Calculated properties

With r²SCAN shifted to the HSE06 gap, we obtain for Ga11O15N (P1, No. 1) an E_onset (direct absorption, α = 1/μm) of 3.90 eV, a theoretical energy difference ΔE (absorption onset minus band gap) of 0.41 eV, an E_onset (direct absorption, α = 10/μm) of 5.38 eV, an α_direct at λ = 589 nm of 0.00 per μm and an ideal solar cell efficiency for a 0.5 μm thick absorber with direct absorption only of 0.5 %.

With r²SCAN+rVV10, we obtain for C16H14CuI2N2O5 (P-1, No. 2) a 2p orbital population per C atom (occupied states) of 2.6, a C 2p-band center vs. VBM (occupied states) of -5.33 eV, a 2p orbital population per O atom (occupied states) of 4.8, an O 2p-band center vs. VBM (occupied states) of -3.58 eV, a 5p orbital population per I atom (occupied states) of 5.0 and an I 5p-band center vs. VBM (occupied states) of -1.38 eV.

Calculations on LaFe2Ga2C (P4/mmm, No. 123) with DFT (r2SCAN) yield a TN of 542 K, a mean-field transition temperature TMF of 845 K, a Curie-Weiss temperature θCW of 612 K, a magnon energy bandwidth of 446 meV and a highest magnon speed of 27 km/s.

Calculations on Ni2Si (P-62m, No. 189) with DFT (r2SCAN) yield an ε2^inter(3 eV) of 9.2 and an ε2^inter(5 eV) of 8.9.

Calculations on Fe2PtGe (P4/mmm) with DFT (r2SCAN) yield a mean Bader atomic volume of iron of 10.9 Å³, a mean Bader atomic volume of platinum of 18.8 Å³ and a mean Bader atomic volume of germanium of 13.8 Å³.

With DFT (r2SCAN), we obtain for Li5URh6 (Cmmm, No. 65) a g(EF) of 0.47 per eV per atom.

With DFT (r2SCAN), we obtain for LaMg3Rh8 (R3m, No. 160) an unscreened Drude plasma energy of 4.37 eV, a smallest eigenvalue of the unscreened plasma frequency tensor of 4.11 eV, an energy of the lowest-lying plasmon of 9.76 eV, a −Re(ε)/Im(ε) at a wavelength of 633 nm of 0.67, a solar absorptance of an opaque sample of 30 % and a visible transmittance T_vis at a film thickness of 10 nm of 21 %.

With DFT (r2SCAN), we obtain for Ti2Pd3Cu4 (C2/m, No. 12) a 11 component of the elastic stiffness tensor in Voigt notation of 258 GPa, a 12 component of the elastic stiffness tensor in Voigt notation of 141 GPa, a 13 component of the elastic stiffness tensor in Voigt notation of 111 GPa, a 22 component of the elastic stiffness tensor in Voigt notation of 226 GPa, a 23 component of the elastic stiffness tensor in Voigt notation of 160 GPa and a 33 component of the elastic stiffness tensor in Voigt notation of 247 GPa.

With DFT (r2SCAN), we obtain for Ti3CrPt12 (P4/mmm, No. 123) a net magnetization of 0.22 Bohr magnetons per atom.

With r²SCAN+rVV10, we obtain for La8Sb3Te4Se (R-3m, No. 166) a 5d orbital population per La atom (occupied states) of 2.1, a 4f orbital population per La atom (occupied states) of 0.2, a normalized first moment of the occupied La 4f projected density of states about EF of -2.05 eV, a 5s orbital population per Sb atom (occupied states) of 1.5, a normalized first moment of the occupied Sb 5s projected density of states about EF of -9.35 eV and a 5p orbital population per Sb atom (occupied states) of 3.7.

Calculations on Ag3GaAl4 (Pmn2_1, No. 31) with DFT (r2SCAN) yield an ε1 at 633 nm of -27 and an imaginary dielectric function ε2(633 nm) of 31.

With DFT (r2SCAN), we obtain for the 193Ir Mössbauer spectrum of V3Ni2Ir3 (Immm, No. 71) a mean IS (vs. metallic Ir) of 1.33 mm/s.

Calculations on SrMn2O4 (Pbcm, No. 57) with r²SCAN+U yield a 3d orbital population per Mn atom (occupied states) of 4.9, a Mn 3d-band center vs. VBM (occupied states) of -2.99 eV, a 2p orbital population per O atom (occupied states) of 5.1 and an O 2p-band center vs. VBM (occupied states) of -2.37 eV.

Calculations on Co3Ni2 (P4/mmm, No. 123) with DFT (r2SCAN) yield an unscreened Drude plasma energy of 7.03 eV, a smallest eigenvalue of the unscreened plasma frequency tensor of 6.57 eV, an energy of the lowest-lying plasmon of 11.91 eV, a −Re(ε)/Im(ε) at a wavelength of 633 nm of 0.42, a solar absorptance of an opaque sample of 29 % and a visible transmittance T_vis at a film thickness of 10 nm of 19 %.

Calculations on Ca2Zn7In (P-4m2, No. 115) with DFT (r2SCAN) yield an ε2^inter(0.5 eV) of 60, an ε2^inter(0.75 eV) of 38, an ε2^inter(1 eV) of 21, an ε2^inter(1.25 eV) of 18, an ε2^inter(1.5 eV) of 17 and an ε2^inter(2 eV) of 12.

Calculations on Sc6Zn23Si (Fm-3m) with DFT (r2SCAN) yield a 450 nm reflectance of 53 %, a 550 nm reflectance of 55 %, a 633 nm reflectance of 60 % and a 650 nm reflectance of 59 %.